First-principles data

HSE run on RbZnBe3F9 in P-6c2, #188, Be-site Al finished: E(+/-) - E_VBM = 6.57 eV, E_CBM - E(+/-) = 2.23 eV
HSE run on C20H44Li2N4 in P-1, #2, H vacancy finished: E(0/-) - E_VBM = 2.64 eV, E_CBM - E(0/-) = 1.70 eV
r2SCAN with HSE06 band edges run on KTaS5 in P2_1/c, #14, K vacancy, 4e site (0.35, 0.64, 0.93) (remark: further charges may be stable) finished: E(+/-) - E_VBM = 0.53 eV, E_CBM - E(+/-) = 1.89 eV
r2SCAN+rVV10 with HSE06 band edges run on In2Se2S in I4_1md, #109, Se vacancy finished: E(2+/0) - E_VBM = 0.69 eV, E_CBM - E(2+/0) = 1.66 eV, E(0/-) - E_VBM = 1.99 eV, E_CBM - E(0/-) = 0.36 eV, E(-/2-) - E_VBM = 2.08 eV, E_CBM - E(-/2-) = 0.27 eV
DD-RSH-CAM run on Ba2HfTiO6 in P4mm, #99, O-site N, on the 1b lattice site at 0.5, 0.5, 0.96 (remark: further charges may be stable) finished: E(3+/2+) - E_VBM = 1.95 eV, E_CBM - E(3+/2+) = 3.27 eV, E(2+/-) - E_VBM = 2.39 eV, E_CBM - E(2+/-) = 2.84 eV
r2SCAN with HSE06 band edges run on CaZnO2 in Pna2_1, #33, O vacancy, 4a site at (0.1, 0.14, 0.45) (remark: further charges may be stable) finished: E(2+/+) - E_VBM = 2.10 eV, E_CBM - E(2+/+) = 1.74 eV, E(+/0) - E_VBM = 2.29 eV, E_CBM - E(+/0) = 1.55 eV
HSE run on Bi3In5S12 in C2/m, #12, In-on-Bi antisite defect, on the 4i (0.45, 0, 0.29) site (remark: further charges may be stable) finished: E(0/2-) - E_VBM = 1.70 eV, E_CBM - E(0/2-) = 0.40 eV
r2SCAN with HSE06 band edges run on Cu2SiSe3 in Cc, #9, Cu vacancy, 4a site at (0, 0.09, 0) finished: E(0/-) - E_VBM = 0.05 eV, E_CBM - E(0/-) = 1.35 eV
r2SCAN with HSE06 band edges run on TbTaO4 in C2/c, Tb on Ta's site (remark: further charges may be stable; 4f levels left out) finished: E(-/2-) - E_VBM = 1.57 eV, E_CBM - E(-/2-) = 4.13 eV
DD-RSH-CAM run on Te2SO7 in Pmn2_1, #31, O vacancy, 2a site at (0, 0.06, 0.91) (remark: The perfect crystal gains by a distortion that a defect or a carrier set off in another calculation, so it is probably unstable at 0 K, and these numbers are for the undistorted form) finished: E(2+/0) - E_VBM = 2.59 eV, E_CBM - E(2+/0) = 3.03 eV, E(0/-) - E_VBM = 3.64 eV, E_CBM - E(0/-) = 1.98 eV
r2SCAN+rVV10 with HSE06 band edges run on Rb2GeS3 in C2/m, #12, S vacancy, on the 4i (0.39, 0, 0.59) site (remark: further charges may be stable) finished: E(2+/+) - E_VBM = 0.39 eV, E_CBM - E(2+/+) = 3.00 eV, E(+/0) - E_VBM = 0.98 eV, E_CBM - E(+/0) = 2.42 eV
r2SCAN+rVV10 with HSE06 band edges run on MgGa2SnAs4 in I-42m, #121, As-site C finished: E(0/-) - E_VBM = 0.03 eV, E_CBM - E(0/-) = 1.14 eV
r2SCAN+rVV10 with HSE06 band edges run on GaTeCl in Pnnm, #58, Te vacancy (remark: further charges may be stable) finished: E(2+/0) - E_VBM = 0.74 eV, E_CBM - E(2+/0) = 2.28 eV, E(0/2-) - E_VBM = 2.21 eV, E_CBM - E(0/2-) = 0.81 eV
DD-RSH-CAM run on Zr2WO4(PO4)2 in Pbcn, O vacancy, site 8d at 0.03 0.17 0.42 (remark: further charges may be stable) finished: E(2+/0) - E_VBM = 4.92 eV, E_CBM - E(2+/0) = 2.66 eV
HSE run on InGeTe3 in P-31m, I on Te's site finished: E(+/0) - E_VBM = 1.04 eV, E_CBM - E(+/0) = 0.01 eV
HSE run on cubic Zn2Ti3O8, O self-interstitial finished: E(3+/2+) - E_VBM = 0.89 eV, E_CBM - E(3+/2+) = 3.52 eV, E(2+/+) - E_VBM = 1.04 eV, E_CBM - E(2+/+) = 3.37 eV, E(+/0) - E_VBM = 1.38 eV, E_CBM - E(+/0) = 3.03 eV
DD-RSH-CAM run on ordered Cd0.5Zn0.5Te in Cm, #8, Te-on-Zn antisite defect, 2a site at (0.49, 0, 0.49) finished: E(-/2-) - E_VBM = 1.69 eV, E_CBM - E(-/2-) = 0.57 eV
PBE0 run on cubic boron nitride, N-site S complexed with a N vacancy (remark: S_N–v_N(0) can rearrange into a lower defect; S_N–v_N(-2) can rearrange into a lower defect; S_N–v_N(-2) has rearranged away from the named sites; S_N–v_N can rearrange into a lower defect) finished: E(0/2-) - E_VBM = 5.44 eV
DD-RSH-CAM run on YSc3O6 in Ia-3, #206, Y-site Mg finished: E(2+/+) - E_VBM = 1.54 eV, E_CBM - E(2+/+) = 5.53 eV, E(+/0) - E_VBM = 1.54 eV, E_CBM - E(+/0) = 5.52 eV, E(0/-) - E_VBM = 1.82 eV, E_CBM - E(0/-) = 5.24 eV
r2SCAN+rVV10 with HSE06 band edges run on SrIn2Se4 in Fddd, #70, Se self-interstitial (remark: further charges may be stable) finished: E(2+/0) - E_VBM = 0.70 eV, E_CBM - E(2+/0) = 1.85 eV, E(0/2-) - E_VBM = 1.69 eV, E_CBM - E(0/2-) = 0.86 eV
r2SCAN with HSE06 band edges run on Ag6W3O8(TeO3)4 in C2/c, Te vacancy, site 8f at 0.23 0.37 0.65 finished: E(+/0) - E_VBM = 0.61 eV, E_CBM - E(+/0) = 3.28 eV, E(0/-) - E_VBM = 0.66 eV, E_CBM - E(0/-) = 3.22 eV, E(3-/4-) - E_VBM = 1.42 eV, E_CBM - E(3-/4-) = 2.47 eV
r2SCAN with HSE06 band edges run on Al4GeO8 in C2/m, #12, O-site N, on the 4i (0.44, 0, 0.08) site (remark: further charges may be stable) finished: E(0/-) - E_VBM = 2.90 eV, E_CBM - E(0/-) = 3.05 eV
HSE run on Cu2InGaTe2Se2 in C2, N on Te's site finished: E(0/-) - E_VBM = 0.03 eV, E_CBM - E(0/-) = 0.94 eV
HSE run on Ag2CdSiTeSe3 in Cm, Tm on Cd's site (remark: 4f levels left out) finished: E(+/0) - E_VBM = 1.19 eV, E_CBM - E(+/0) = 0.02 eV
HSE run on luzonite-type In0.25Ga0.75P, H at an interstitial site finished: E(+/-) - E_VBM = 1.37 eV, E_CBM - E(+/-) = 0.67 eV
r²SCAN run on monoclinic hafnium oxide, O-site F complexed with Hf-site Mg (remark: the host may rearrange around F_O–Mg_Hf(+1)) finished: E(+/-) - E_VBM = 0.24 eV
r2SCAN with HSE06 band edges run on Sr3Ga3SbSi2O14 in P321, #150, Sr vacancy finished: E(-/2-) - E_VBM = 2.00 eV, E_CBM - E(-/2-) = 3.51 eV
r2SCAN with HSE06 band edges run on Zn4SeS3 in R3m, Ni on Zn's site, site 3a at 0 0 0 finished: E(+/0) - E_VBM = 0.20 eV, E_CBM - E(+/0) = 2.52 eV, E(0/-) - E_VBM = 2.00 eV, E_CBM - E(0/-) = 0.72 eV
HSE run on Ti2Pd2AlSb in I-42d, #122, Sb vacancy finished: E(+/0) - E_VBM = 0.52 eV, E_CBM - E(+/0) = 0.34 eV, E(0/-) - E_VBM = 0.56 eV, E_CBM - E(0/-) = 0.31 eV, E(-/2-) - E_VBM = 0.69 eV, E_CBM - E(-/2-) = 0.17 eV
HSE run on MgAl2SiN4 in I-42m, interstitial H finished: E(+/-) - E_VBM = 3.25 eV, E_CBM - E(+/-) = 1.23 eV
r2SCAN+rVV10 with HSE06 band edges run on BaMg2Bi2 in P-3m1, interstitial H finished: E(+/-) - E_VBM = 0.17 eV, E_CBM - E(+/-) = 0.96 eV
HSE run on normal spinel Mg2TiO4 in Fd-3m, Cl on O's site (remark: further charges may be stable) finished: E(+/0) - E_VBM = 4.35 eV, E_CBM - E(+/0) = 1.95 eV